HSE06 hybrid DFT gives a Ge dangling bond (backed by two Ge and one O) with added O near the interface of GeO2 on Ge(001) (0.8 Å from interface 1 on the Ge side) (remark: one site in one model; one charge is only metastable; a lower structure may be missing; the passivant also bonds to other atoms; includes a wider rearrangement of the stack; its depth differs with its charge; this method missed its lab check) a 0/-1 trap level above the germanium valence band edge of -0.03 eV.
rev-vdW-DF2//r2SCAN+rVV10 gives BF3 adsorbed on a free monolayer of WSe2 (coverage 0.66 per nm², intact) (remark: not checked against measurements) a ΔE<sub>ads</sub> (negative means binding) of -0.19 eV.
DD-PBE0 on HSE06 geometries gives a complex of a zinc dopant on a gallium site and a missing gallium atom in gallium nitride (GaN) (charge -1, spin 3/2, about C1 symmetry, nucleus: Ga with 4 N at 1.93 to 1.95 Å, 3.86 Å from the atom with the most spin) (remark: the isotropic part lacks core polarization) a ⁶⁹Ga isotropic hyperfine coupling of -31.3 MHz and a dipolar hyperfine coupling T(⁶⁹Ga) (A∥ = A<sub>iso</sub> + 2T) of -0.46 MHz.
harmonic transition-state theory on optB88-vdW//rev-vdW-DF2 predicts that the reaction Ru(cyclo[CH2CHCHCHCHCH])* → Ru* + cyclo[CH2CHCHCHCHCH]* on Ru/Si-terminated CsCl-type RuSi(110) precovered with 14.4 Si per nm² (supercell area of 0.97 nm²) (remark: the same calculation in rev-vdW-DF2 missed its lab check on clean surfaces' barriers; only an estimate, as no saddle converged) has a log10 k<sub>fwd</sub> (s⁻¹) at 200 °C of -8.8, a log10 k<sub>fwd</sub> (s⁻¹) at 300 °C of -4.7, a log10 k<sub>fwd</sub> (s⁻¹) at 400 °C of -1.9 and a common logarithm of the rate constant of the back reaction in s⁻¹ per site, at 300 °C and unit coverages of -5.2.
RPBE predicts that diffusion of the pair of substitutional Ru and a vacancy on Ti sites in bulk C54 TiSi2 (remark: not checked against measurements) has an E<sub>m</sub> of 3.90 eV.
optB88-vdW//rev-vdW-DF2 predicts that the loss of one I atom from adsorbed CH<sub>3</sub>CH<sub>2</sub>I to the Rh(111) surface, leaving C<sub>2</sub>H<sub>5</sub>* and I*, at a chlorine precoverage of 6.0 atoms per nm² (supercell area of 1.01 nm²) (remark: the same calculation in rev-vdW-DF2 missed its lab check on clean surfaces' barriers; any barrier to entering the layer is left out) has a transition-state energy relative to the gas-phase reactant of -0.23 eV.
PBEsol with a finer k-mesh on r2SCAN+rVV10 geometries predicts that a metal-ferroelectric-metal stack of (111)-oriented Pca2_1 Hf<sub>0.5</sub>Zr<sub>0.5</sub>O<sub>2</sub> and Rh(111) electrodes at zero bias (6 cation planes thick, ordered alloy, fcc Rh strained to fit the film, abrupt single-domain model, polarization counted from cubic fluorite, with 1/2 F added for each outermost cation at its top interface, polarized away from the top interface) (remark: not checked against measurements; includes any change in the interface's reconstruction) has an energy change from the stoichiometric interface (relative to F2 at 0 K, uncorrected) of -2.85 eV per F added.
harmonic transition-state theory on r2SCAN+rVV10//rev-vdW-DF2 predicts that the reaction Ir(C2H4)2(acac)* → Ir(C2H4)2* + acac* on Ir(111) precovered with 11.2 Al per nm² (1.61 nm² cell, acac: acetylacetonate) (remark: the same calculation in rev-vdW-DF2 missed its lab check on clean surfaces' barriers; the surface itself rearranges; the search may have missed a lower arrangement of the layer; DFT didn't follow the whole path; may be too fast, as any rise to the separated fragments isn't counted) has a log10 of the probability of reaction per surface impingement from the gas at 300 °C of 0.0.
HSE06 on r2SCAN geometries gives an O atom (bonded to 4 In; to 2 In and 1 Zn without the defect; 2.67 Å from the defect) at interstitial H (charge -1; as a hydroxyl; nearest metals Zn at 2.4 Å, In at 2.6 Å, In at 2.7 Å, In at 3.0 Å and In at 3.3 Å) in amorphous In-Ga-Zn oxide (In:Ga:Zn = 4:1:1) (remark: such values missed their lab check; a learned potential made the glass; metals trap two of the electrons, and in HSE06 such forms are almost never as stable as charge +1; includes a lasting rearrangement of the glass) a ¹⁷O C_Q of -2.26 MHz.
r2SCAN+rVV10 predicts that the Ir(001)/PbTiO<sub>3</sub>(001)/SrRuO<sub>3</sub>(001) capacitor, listed top to bottom, with SrO-ended SrRuO<sub>3</sub> and tetragonal P4mm PbTiO<sub>3</sub>, in short circuit (17 cation planes thick, ending in TiO2, cubic perovskite SrRuO3 and fcc Ir strained to fit the film, abrupt single-domain model) (remark: not checked against measurements) has a lower principal strain of the bottom electrode to fit the film (positive if tensile) of -1.0 %, a higher principal strain of the bottom electrode to fit the film (positive if tensile) of -1.0 %, a lower principal strain of the top electrode to fit the film (positive if tensile) of 0.8 % and a higher principal strain of the top electrode to fit the film (positive if tensile) of 0.8 %.
r2SCAN on r2SCAN+rVV10 geometries gives an O atom (bonded to H and C; donating 2 H bonds to O) of intact adsorbed acetylacetone (enol) on clean Cu<sub>2</sub>O(111) surface (adsorbed at a surface density of 0.81 × 10¹⁴ per cm²) (remark: another termination may be more stable; the surface is metastable, as it has a lower form; includes a rearrangement of the slab; less sure, as electrons probably drifted into a level that the hole pulls down) a QTAIM charge of O in the presence of the core hole, including the hole's charge of -0.77 e and an increase in the adsorbate's Bader electron population with the core hole (an overestimate of the charge transfer) of 0.22.
LDA on r2SCAN+rVV10 geometries predicts that the short-circuited IrO<sub>2</sub>(100)/Pca2_1-Hf<sub>0.5</sub>Zr<sub>0.5</sub>O<sub>2</sub>(001)/IrO<sub>2</sub>(100) heterostructure with each electrode terminated by its O plane (8 cation planes thick, ordered alloy, rutile IrO2 strained to fit the film, abrupt single-domain model, polarization counted from cubic fluorite, with 1/2 O added and 1/2 H added for each outermost cation at its top interface, polarized away from the top interface) (remark: not checked against measurements) has an E<sub>⊥</sub> in the film (normal to the film plane, negative if opposing P) of -11.4 MV/cm.